Computed values

## tetragonal Zn2SnGeP4 (I-4), In at the Zn position (In_{Zn}) (site 2 of 2), 1 out of 10
PBEsol results
calculated widest gap near the Fermi level: 0.953 eV
calculated gap between filled and empty levels: 0.000 eV

## rhombohedral Cd25Fe2S27 (R3m), far configuration
PBEsol results
remark: doubtful
interaction energy of the pair (negative for attraction): 0.282 eV

## ZrTa5Al2C4 (P-3m1), Ti substituting for Ta (site 3 of 3), 1 in 20
r2SCAN results
density of states within about 0.4 eV of the Fermi level: 0.259 states/eV per atom

## monoclinic Au2AsPO8 (C2)
N12 results
remark: doubtful: it relaxed to a cell whose proportions differ from the given one's by over 8%
volume: 16 Å³ per atom

## hexagonal TaB2(11-20) slab, 7.7 Å thick film
PBEsol results
surface energy: 2.7 J/m²

## monoclinic ZrO2(0 0 1) slab (C2/m), 13.0 Å thick film
LDA results
electron affinity: 4.4 eV
experimental value: ZrO2 (phase not stated): electron affinity = 2.5 eV

## tetragonal PtPd12Bi3 (P4/mmm)
r2SCAN results
lattice constant a: 4.049 Å
lattice constant c: 16.26 Å

## orthorhombic LaYSi2 (Amm2)
r2SCAN results
mean distance from Y to its 6 nearest neighbours: 3.095 Å

## tetragonal Sr2Rh4Sn3Sb (P-4m2), neutral Sn-site vacancy (V_{Sn}) (4-fold site), supercell of 30 atoms
r2SCAN results
mean outward shift of the defect site's first shell of neighbours: -0.018 Å
largest shift of a host atom: 0.100 Å

## orthorhombic CrCoB (Fmmm)
HSE12 results
calculated band gap: 0.0 eV

## orthorhombic HfTiBi (Pnma)
r2SCAN results
density of states within about 0.4 eV of the Fermi level: 0.729 states/eV per atom

## orthorhombic PdPt5AlIn (Immm)
HSE06 results
volume: 15 Å³ per atom

## hexagonal ZrCoC (P-62m), neutral Co-site vacancy (V_{Co}), supercell of 27 atoms
BEEF-vdW results
density of states within about 0.4 eV of the Fermi level: 0.446 states/eV per atom
spin polarisation near the Fermi level: -9.58 %
net spin moment of the cell: 7.597 μB
largest spin moment on one atom: 1.014 μB

## ZrS2 (Fd-3m), (001) surface, 5.1 Å film
HSE06 results
calculated smallest direct gap: 2.332 eV

## orthorhombic Ca5Zn2Sb (Fmmm)
r²SCAN+SOC results
density of states within about 0.4 eV of the Fermi level: 0.823 states/eV per atom

## 4H-Ag (P63/mmc), Lu substituting for Ag (site 2 of 2), 1 in 36
r²SCAN+D3(BJ) results
remark: doubtful
density of states within about 0.4 eV of the Fermi level: 0.259 states/eV per atom